First-principles data

Crystal, Symmetry, System, Method, Separation of the neighboring tantalum atoms pulled apart most under tensile loading to 0% strain [Å], Separation of the neighboring tantalum atoms pulled apart most under tensile loading to 1% strain [Å], Separation of the neighboring tantalum atoms pulled apart most under tensile loading to 2.5% strain [Å], Separation of the neighboring tantalum atoms pulled apart most under tensile loading to 5% strain [Å], Separation of the neighboring tantalum atoms pulled apart most under tensile loading to 7.5% strain [Å], Separation of the neighboring tantalum atoms pulled apart most under tensile loading to 8.8% strain [Å]
cubic Ta, Im-3m, "under a constant hydrostatic pressure of 4 GPa, in tension along [111], other stresses relaxed, stress and strain counted from the hydrostatic state", DFT-r2SCAN, 2.842, 2.871, 2.913, 2.984, 3.055, 3.091